First-principles data

Formula  Case  Functional  Remark  ¹⁷O quadrupole coupling C_Q (eQV_zz/h) [MHz]
a-InGaZnO$_4$ obtained at a quenching rate of 270 K ps⁻¹  O atom (bonded to 2 In and 2 Ga; 3.30 Å from the defect) at an O vacancy holding one H (charge -1; as H on metal; the missing O was bonded to 2 In and 1 Zn; nearest metals In at 1.9 Å, In at 2.0 Å, In at 2.6 Å, Ga at 3.2 Å and Ga at 3.3 Å)  LAK on r2SCAN geometries  such values missed their lab check; a learned potential made the glass; metals trap two of the electrons, and in HSE06 such forms are almost never as stable as charge +1; includes a lasting rearrangement of the glass  2.99